Computed values

HSE06 hybrid DFT run on BiSbS3 in Cm finished: calculated band gap = 1.22 eV
DFT (PBEsol) run on antifluorite K₂S, (111) surface plane, 8.5 Å thick film finished: calculated band gap = 2.12 eV
DFT (PBE) run on ordered Ge₂.₅Sn₀.₅N₄ in Pm, no. 6, neutral germanium vacancy (site 1 of 5), supercell of 28 atoms (remark: doubtful) finished: largest spin moment on one atom = 0.723 μB
PW91 run on C49 HfSi₂ in Cmcm, no. 63, (110) surface plane, 14.3 Å thick film (remark: doubtful: it includes the strain energy of another functional's geometry) finished: surface energy = 1.85 J/m²